compound; space group; case; method; remark; result
MnP-type zirconium monotelluride; -; (110) surface plane, 8.3 Å film; v2-sregTM; -; N(E) within ~0.2 eV of E_F 0.806 states/eV per atom
Co4Ni3Cu3; P3m1, #156; Ni-site Pt (site 1 of 3), 8.33% Pt; r²SCAN; -; "N(E) within ~0.4 eV of E_F 0.798 states/eV per atom; electron spin polarization in an energy window around E_F -63.30 %; net spin magnetization integrated over the cell 36.1 μB; maximum local spin moment 1.978 μB"
Zn2BiSbO6; R-3, #148; neutral Zn-on-Sb antisite defect, 40-atom cell, from the pure elements; HSE06; doubtful: it includes the strain energy of another functional's geometry; ΔE_f 5.17 eV
HfPt6Ag; P4/mmm, #123; -; LDA (VWN); -; N(E) within ~0.4 eV of E_F 0.787 states/eV per atom
Rb3K5Pd4S4Se4; P1, #1; -; AM05; doubtful: it includes the strain energy of another functional's geometry; formation energy per atom -0.85 eV/atom
CaYSc2Se4; P2/m, #10; neutral Y-on-Ca antisite defect, 32-atom cell, from the pure elements; HSE06; doubtful: it includes the strain energy of another functional's geometry; ΔE_f 0.33 eV
SrPt4ZnSb; P-1, #2; -; r²SCAN; -; "length of lattice vector a 5.453 Å; cell parameter along the b axis 5.453 Å; unit cell dimension c 10.59 Å"
Sc5Pt4Ga; P4/mmm, #123; (110) surface plane, 7.0 Å film; vdW-DF-C09; doubtful; N(E) within ~0.2 eV of E_F 0.622 states/eV per atom
ScZn2; P6/mmm, #191; (11-20) surface plane, 10.7 Å film; HSE06; doubtful: it includes the strain energy of another functional's geometry; surface energy σ 1.58 J/m^2
TaWS3Se; Pm, #6; 2D slab, 3 layers; vdW-DF2; -; N(E) within ~0.2 eV of E_F 0.430 states/eV per atom
Hf4TiC2N3; Immm, #71; C-site Cl, 1 in 6; HISS; -; N(E) within ~0.4 eV of E_F 0.258 states/eV per atom
PtCu3; Pm-3m; neutral Cu vacancy, 32-atom cell, Cu-rich; PBEsol; -; ΔE_f 1.51 eV
Zr3Ti5PN7; P1, #1; close pair; OFR2; doubtful: it includes the strain energy of another functional's geometry; pair interaction energy E_int (negative values indicate attraction) -0.497 eV
Zr5Ni2Pt; P-4m2, #115; -; SevenNet-0 (machine-learned potential); -; formation energy per atom -0.30 eV/atom
Ta4NbMo5; P4/mmm, #123; -; MACE-MPA-0 (machine-learned potential); -; lowest zone-center optical phonon frequency (negative if imaginary) 40.15 cm⁻¹
Zr2TiSe6; P-3m1; neutral Se vacancy (site 3 of 3), 36-atom cell, from the pure elements; LDA; doubtful: it includes the strain energy of another functional's geometry; ΔE_f 3.41 eV